Computed values

orthorhombic CuClF in Pmmn | HSE06 | sizes of the largest moments within atomic spheres (Cu): 0.72 μB | sizes of the largest moments within atomic spheres (Cl): 0.16 μB
AcAl2CrO6 in C2/c | HSE06 | sizes of the largest moments within atomic spheres (Cr): 2.49 μB
orthorhombic CsHgZnF6 in Imma | HSE06 | sizes of the largest moments within atomic spheres (Hg): 0.29 μB | sizes of the largest moments within atomic spheres (F): 0.16 μB
orthorhombic ZnNiSiO4 in Cmcm | HSE06 | sizes of the largest moments within atomic spheres (Ni): 1.74 μB
triclinic Ba4Co3NbO12 in P1 | HSE06 | sizes of the largest moments within atomic spheres (Co): 1.01 μB | sizes of the largest moments within atomic spheres (O): 0.10 μB
triclinic NaFe4Mo5O20 in P-1 | HSE06 | sizes of the largest moments within atomic spheres (Fe): 4.03 μB
tetragonal WNi9Sb2 in P4/mmm | HSE06 | sizes of the largest moments within atomic spheres (Ni): 0.56 μB | sizes of the largest moments within atomic spheres (W): 0.29 μB
Fe2HfF8 in I-42m | HSE06 | sizes of the largest moments within atomic spheres (Fe): 3.46 μB